Calculated properties

According to r²SCAN, a freestanding 1.75-nm-thick (112)-oriented thin film of NbP (I4_1md) (16 atomic layers, unlike faces with the top one Nb-terminated) (remark: magnetic here, unlike the bulk, perhaps spuriously) has a relaxed interlayer distance between layers 1 and 2 from the top of 0.017 Å, a relaxed interlayer distance between layers 2 and 3 from the top of 1.954 Å and a relaxed interlayer distance between layers 3 and 4 from the top of 0.435 Å.